First-principles data

r2SCAN predicts that AlTe6Y3 (space group R-3) has a hole mass (harmonic mean over directions) of 0.285 m_e.

LDA gives HgRb2Se4Sn (space group I-42m) (lattice fixed to that of K2HgSnSe4) a hole mass (harmonic mean over directions) of 0.534 m_e.

rVV10 predicts that C4H8N2O2Te (space group P-1) has a hole mass (harmonic mean over directions) of 2.113 m_e.

BLYP predicts that Al2SSe2 (space group I41md) (-3.6% uniaxial strain along [110]) has a hole mass (harmonic mean over directions) of 0.633 m_e.

PBEsol predicts that hexagonal strontium nickelate has a hole mass (harmonic mean over directions) of 3.222 m_e.

LDA predicts that HfS4Sn (space group P-3m1) (remark: doubtful) has a hole mass (harmonic mean over directions) of 2.017 m_e.

LDA predicts that ordered GeS0.5Se0.5 (space group Pmn2_1) ((010) biaxial strain, ε = +0.8%) (remark: doubtful: it relaxed to a cell whose proportions differ from the given one's by over 8%) has a hole mass (harmonic mean over directions) of 0.264 m_e, an energy relative to the unstrained cell of 0.724 meV/atom and a mean in-plane stress, positive in tension of 0.923 GPa.

r2SCAN predicts that H2KO6RbS2 (space group P1) (uniaxial strain ε = +1.5% along [001]) (remark: doubtful) has a hole mass (harmonic mean over directions) of 4.467 m_e.

r2SCAN predicts that Cu2GeSe8SiTl2 (space group C2) has a hole mass (harmonic mean over directions) of 0.253 m_e.

mBJ gives In4MgO8Zn (space group Amm2) (remark: doubtful) a hole mass (harmonic mean over directions) of 2.165 m_e.

rev-vdW-DF2 gives HfSSe (space group P-3m1) (remark: doubtful: the gap is so narrow that the bands may be inverted) a hole mass (harmonic mean over directions) of 0.257 m_e.

rVV10 gives C2H2N6O4 (space group P2_1/c) (P = 2 GPa) (remark: doubtful: two programs disagree under rVV10) a hole mass (harmonic mean over directions) of 5.211 m_e.

r2SCAN gives Al3CuP2S2 (space group P-4m2) a hole mass (harmonic mean over directions) of 0.816 m_e, a shear modulus (Hill average) of 43.44 GPa, a Young's modulus (Hill average) of 112.1 GPa, an elastic constant C11 of 163.3 GPa and an elastic constant C12 of 39.03 GPa.

r2SCAN+D3(BJ) predicts that C38H22 (space group P21/c) (at 2 GPa) (remark: doubtful: the cell isn't fully relaxed) has a hole mass (harmonic mean over directions) of 2.197 m_e.

PBEsol predicts that BiNbO6Pb2 (space group C2/m) has a hole mass (harmonic mean over directions) of 0.485 m_e.

PBEsol predicts that Al2BiLaO6 (space group P4/mmm) (remark: doubtful) has a hole mass (harmonic mean over directions) of 1.194 m_e.

PBEsol gives MgB4 (space group Pnma) (+1.2% biaxial strain in the (001) plane) (remark: doubtful: the gap is so narrow that the bands may be inverted) a hole mass (harmonic mean over directions) of 0.218 m_e.

r2SCAN predicts that oxygen (space group C2/m) (P = 3 GPa) (remark: doubtful) has a hole mass (harmonic mean over directions) of 2.240 m_e.

PBEsol predicts that GeHfO8Sn2 (space group Cmmm) has a hole mass (harmonic mean over directions) of 1.641 m_e, a shear modulus (Hill average) of 100.6 GPa, a Young's modulus (Hill average) of 259.6 GPa, a Poisson's ratio (Hill average) of 0.291 and a longitudinal speed of sound in a polycrystal of 6.791 km/s.

GFN1-xTB (tight binding) gives Cu3BrI2 (space group Imm2) a hole mass (harmonic mean over directions) of 1.145 m_e, a shear modulus (Hill average) of 15.60 GPa, a Young's modulus (Hill average) of 42.51 GPa, a Poisson's ratio (Hill average) of 0.363 and a longitudinal speed of sound in a polycrystal of 3.739 km/s.

GLLB-SC predicts that AgSe2Y (space group C2/m) has a hole mass (harmonic mean over directions) of 0.415 m_e.

GLLB-SC predicts that S3SnSr2 (space group C2/c) (remark: doubtful) has a hole mass (harmonic mean over directions) of 0.578 m_e.

rev-vdW-DF2 predicts that MgSnO3 (space group P4mm) (on the lattice of MgTiO3) (remark: doubtful) has a hole mass (harmonic mean over directions) of 2.183 m_e.

rVV10 gives α-Bi2O5Se (space group Aem2) (under +3.6% shear between [001] and [100]) a hole mass (harmonic mean over directions) of 1.656 m_e, an energy relative to the unstrained cell of 1.796 meV/atom and a shear stress of 0.969 GPa.

PBEsol gives Br2CuFeI2 (space group P1) a hole mass (harmonic mean over directions) of 1.194 m_e, a shear modulus (Hill average) of 6.45 GPa, a Young's modulus (Hill average) of 15.48 GPa, a largest spin moment on one atom of 3.468 μB, a Poisson's ratio (Hill average) of 0.201 and a longitudinal speed of sound in a polycrystal of 1.912 km/s.

HSE06+D3(BJ) gives C18H14O2Se2 (space group P-1) ((010) biaxial strain, ε = +1.5%) (remark: doubtful) a hole mass (harmonic mean over directions) of 1.674 m_e.

r2SCAN+D3(BJ) gives C17H22B10 (space group P-1) (at 1 GPa) (remark: doubtful) a hole mass (harmonic mean over directions) of 3.629 m_e.

r2SCAN predicts that BaLaNO (space group R3m) ((0001) biaxial strain, ε = -0.8%) has a hole mass (harmonic mean over directions) of 1.104 m_e, an energy relative to the unstrained cell of 1.669 meV/atom and a mean in-plane stress, positive in tension of -1.516 GPa.

r2SCAN+D3(BJ) gives C14H16Cl2N2O6 (space group P-1) (P = 8 GPa) (remark: doubtful) a hole mass (harmonic mean over directions) of 3.826 m_e.

GLLB-SC predicts that CdMgSeTe (space group R3m) has a hole mass (harmonic mean over directions) of 0.323 m_e.

optPBE-vdW gives Cd4O8SiSn (space group P3m1) a hole mass (harmonic mean over directions) of 1.617 m_e.

OFR2 gives Ag2F6Re (space group P-3m1) a hole mass (harmonic mean over directions) of 5.163 m_e and a largest spin moment on one atom of 2.488 μB.